With vdW-DF-cx, we obtain for LiLuTe2 (P3m1) a calculated smallest direct gap of 2.150 eV.
Calculations on Y2SrP (R-3m) (cell parameters taken from CaY2P) with HISS+SOC yield a D(E) averaged from about 0.2 eV below to about 0.2 eV above EF of 0.813 states/eV per atom and an average vF of 2.861 10⁵ m/s.
With M08-HX, we obtain for CuCNO (P63mc) a calculated bandgap of 6.5 eV.
With DFT-PBEsol, we obtain for TiGe (Cmcm) an E_f of -0.7 eV per atom.
With WC, we obtain for Ba3Ca (P4/mmm) a calculated bandgap of 0.0 eV.
Calculations on SnAgBaNaS4 (I-4) with PET-OMat-S (machine-learned potential) yield a cell volume per atom of 27 Å^3/atom.
With vdW-DF, we obtain for scheelite-type MoBaO4 (+1.5% equibiaxial strain in (001)) a strain energy of 2.201 meV atom⁻¹ and a mean biaxial stress (tension positive) of 1.275 GPa.
Calculations on BaThRbCsS4 (P2/m) (cell parameters taken from CsRbThPbS4) with B1WC yield a calculated smallest direct gap of 3.058 eV.